Calculated properties

In experiments on RuO2 (P42/mnm), the formation enthalpy is -1.05 eV/atom (298 K). We ran DFT (r2SCAN) on pyrite-type RuO₂ and found that its formation energy is -1.12 eV atom⁻¹.
Measurements on TiO2 (P42/mnm) find a formation enthalpy of -944 kJ/mol, or -3.261 eV/atom (rutile, 298 K). When rutile TiO₂ is calculated with BLYP, the formation energy is -3.15 eV atom⁻¹.
As measured, MgCO3 (R-3c) has a formation enthalpy of -1115 kJ/mol (298 K). When magnesite (MgCO₃) in No. 167 is calculated with PBE+D3, the formation energy is -2.09 eV atom⁻¹.
We ran r²SCAN+rVV10, corrected for spin-orbit coupling on skutterudite Ru₄EuSb₁₂ and found that its formation energy is -0.37 eV atom⁻¹.
When ZnB12O14(OH)10 in P21/c is calculated with r²SCAN0, the formation energy is -2.12 eV atom⁻¹.
When hexagonal La₅Ge₃ in No. 193 is calculated with MS2, the formation energy is -0.72 eV atom⁻¹.
Experimentally, PbBr2 (Pnma) has a formation enthalpy of -278.7 kJ/mol (orthorhombic, 298 K). When cotunnite-type PbBr₂ is calculated with r²SCAN+D4, the formation energy is -1.06 eV atom⁻¹.
When RbCuZrS3 in Cmcm is calculated with optB86b-vdW, the formation energy is -1.38 eV atom⁻¹.